Within r2SCAN+rVV10 with PBEsol's Born charges and ε∞, anatase TiO2 with 3 Hf for Ti in 8 formula units (one quasi-random cell, stress-free, space group P2, the ideal anatase cell's axes a ≤ b, single domain at 0 K and fixed strain) (remark: this method missed its lab check; a very soft mode makes the permittivity uncertain along one axis) is found to have a Tr(ε$_{static}$)/3 of 93.6, a static relative permittivity along the a axis of 129, a static ε$_r$ along b of 129 and a static permittivity ε$_c$ of 22.3.
Within PBE0-D3(BJ)//ωB97X-D3(BJ), the gas-phase dissociative electron attachment e⁻ + Si2Me6 → SiMe2(SiMe3)⁻ + CH3 (remark: not checked against measurements) is found to have a thermodynamic threshold energy at 0 K of 2.62 eV.
interstitial H in amorphous In-Zn oxide (In:Zn = 1:1) (162-atom sample no. 1) was studied in r2SCAN meta-GGA (remark: a learned potential made the glass; not checked against measurements; the RPA puts such levels lower in energy; the trap may ionise in a larger cell), where its depth of the thermodynamic transition level ε(+1/-1) below the CBM, using the most stable site for each charge equals -0.57 eV.
Within HSE06 hybrid DFT, an O vacancy (charge +1; the missing O was bonded to 2 Ga and 1 Zn; nearest metals Ga at 1.9 Å, Ga at 1.9 Å, Zn at 2.8 Å, Ga at 3.2 Å and Ga at 3.3 Å) in amorphous InGaZnO_x (In/Ga/Zn molar ratio 1/3/2) (remark: not checked against measurements; a learned potential made the glass) is found to have a relative energy referenced to the average of the two adjacent charge states (if positive, not stable at any Fermi level) of 1.43 eV.
Within B2GP-PLYP-D3(BJ)//ωB97X-D3(BJ), gaseous WF2(OH)⁺ (singlet, cation of: difluoro(hydroxo)tungsten) (remark: a ground state's spin is unsure) is found to have an electronic energy of the triplet state with respect to the singlet state of 0.02 eV.
Within r2SCAN with HSE06 band edges, Au on Hf's site in monoclinic HfO2 (space group P21/c) (in the growth that favours it most, with chemical potentials relative to the elements of 0 eV for Au and -9.21 eV for Hf) (remark: not checked against measurements) is found to have a ΔE$_f$(q = +1) with the Fermi energy at the VBM of 2.34 eV, a ΔE$_f$(q = 0) with the Fermi energy at the VBM of 4.00 eV, a ΔE$_f$(q = -1) with the Fermi energy at the VBM of 5.24 eV, a ΔE$_f$(q = -2) with the Fermi energy at the VBM of 8.51 eV, a ΔE$_f$(q = -3) with the Fermi energy at the VBM of 12.00 eV and an energy of defect formation with the Fermi level at the gap centre of 2.40 eV.
Within a mean-field microkinetic model on optB88-vdW//rev-vdW-DF2 (worse than guessing on published processes), TaSi$_2$ thermal ALD with alternating TaCl$_5$ and SiH$_4$ pulses, TaCl$_5$ first, on Si-terminated TaSi$_2$(10$\bar{1}$2) (doses: 10 Pa for 2 s then 100 Pa for 10 s, with 5 s purges) (remark: this model missed its lab check; some by-products' volatility is assumed; saturation is unsure, as dense layers rebuild the surface; a dose's limit may be the assumed depth at some temperatures) is found to have a minimum ALD-window substrate temperature (50–400 °C scanned) of 275 °C and a highest temperature of the ALD window, scanned from 50 to 400 °C of 400 °C.
Ir(cyclo[C(CHCH3)CHCHCHCH])(chd) adsorbed on Ir(111) (chd: 1,3-cyclohexadiene) was studied in r2SCAN+rVV10//rev-vdW-DF2 (remark: the same calculation in rev-vdW-DF2 missed its lab check), where its formation energy, ΔE$_{form}$, using solid Ir, CH$_4$ gas and H$_2$ gas as references equals 11.47 eV.
The reaction Ru(EtCp)2 → C14H17Ru* + H* (by C-H scission; Ru(EtCp)2 = bis(ethylcyclopentadienyl)ruthenium) at a full inhibitor layer of benzenethiol (bound by PhSH → C6H5S* + ½ H2; 5.4 per nm²), less one molecule per cell, on pristine Cu(111) (lateral cell area: 1.48 nm²) was studied in r2SCAN+rVV10 (remark: not checked against measurements; an unconfirmed saddle; the inhibitors move aside, over an unknown barrier), where its saddle-point energy relative to the isolated reactants equals 2.13 eV, its ΔE‡ (from the adsorbed state) equals 2.74 eV and its ΔE‡ shift of the TS level by the inhibitor (inhibited − uninhibited, best site on each) equals 2.17 eV.
Hg substituting for Si in zinc-blende Si$_{0.5}$Ge$_{0.5}$ (space group F$\bar{4}$3m, #216) (chemically ordered alloy, most stable configuration at every charge state) was studied in DD-r2SCAN (remark: the spin is unsure; not checked against measurements), where its (0/-) level relative to the valence band maximum equals 0.34 eV, its pressure coefficient of the energy separation from the VBM up to the (0/-1) level equals -1 meV/GPa and its ∂(E$_{CBM}$ − ε(0/-1))/∂P equals -16 meV/GPa.
the activated complex in the gas-phase abstraction reaction of NbBr$_5$ with atomic hydrogen that yields NbBr$_4$ and HBr (doublet pathway) was studied in ωB97X-D3(BJ), where its magnitude of the imaginary vibrational frequency equals 643 cm-1, its q$_{Hirshfeld}$ (first reactant fragment) equals -0.01 e and its net unpaired spin population on the atoms from the first reactant equals 0.26.
Within r2SCAN meta-GGA, interstitial H near the interface of amorphous HfO2 on amorphous InGaZnO4 (1.3 Å into the amorphous HfO2 from interface 1, bonded to 1 O at charge +1, bonded to 2 Hf at charge -1, Fermi level at the VBM of amorphous InGaZnO4, against H2 molecules) (remark: one site in one model; not checked against measurements) is found to have a ΔH$_f$ (q = +1) of -2.32 eV.